PBEsol+D3(BJ) run on WZ aluminum arsenide finished: E − EZB = 4.35 meV/atom